{"formula": "SiH3SiH2SiH2 on Si-precovered (15.6 nm⁻²), Si-terminated NiSi2(111)", "case": "slab cell with a surface area of 1.15 nm²", "xc": "rev-vdW-DF2", "remark": "the surface itself rearranges; the layer rearranges into a lower form than its reference", "shortest bond from adsorbate Si to surface Si [Å]": 2.35, "longest Si-H bond length within the adsorbate [Å]": 1.50, "Si-Si bond length within the adsorbate [Å]": 2.35}